Computed values

Crystal, Symmetry, Case, Method, Remark, Specific surface energy [J m-2]
CuGd3O6, P-1, "(110) surface, 8.8 Å thick film", DFT-PBEsol, "doubtful: the cells may differ in a second way, such as a distortion that only some of them made, so their differences needn't come from the stated change", 0.9
K2HOCl, P2_1/m, "(100) surface, 12.1 Å thick film", HISS, doubtful: it includes the strain energy of another functional's geometry, 0.2